According to DFT-r2SCAN, an O atom (bonded to 1 In and 2 Zn; 3.13 Å from the defect) at interstitial H (charge -1; as a hydroxyl; nearest metals Ga at 2.3 Å, In at 2.7 Å, In at 2.8 Å, In at 3.1 Å and Ga at 3.2 Å) in amorphous In-Ga-Zn oxide (In:Ga:Zn = 2:3:1) (remark: such values missed their lab check; a learned potential made the glass; it may ionize in a larger cell; metals trap two of the electrons, and in HSE06 such forms are almost never as stable as charge +1) has a ¹⁷O quadrupolar coupling constant C_Q of 4.25 MHz and an EFG asymmetry parameter η of 0.71.
At the HSE06 on r2SCAN geometries level, an O atom (bonded to 3 Ga; 3.16 Å from the defect) at interstitial H (charge +1; as a hydroxyl; nearest metals Ga at 2.5 Å, Ga at 2.7 Å, Ga at 2.7 Å, In at 2.7 Å and Ga at 3.3 Å) in In-Ga-O in the amorphous phase (In:Ga at. ratio 1:2) (remark: such values missed their lab check; a learned potential made the glass) shows a ¹⁷O quadrupolar coupling constant C_Q of 6.71 MHz.